When C4H5N3I2 [P-1] is calculated with r2SCAN+rVV10, the first-order pressure coefficient of the electronic gap is -6.3 meV/GPa, the computed volumetric deformation potential of the energy gap is 0.07 eV, the computed derivative of the smallest direct gap with respect to ln V is -0.51 eV and the modulus of hydrostatic compression is 10.6 GPa.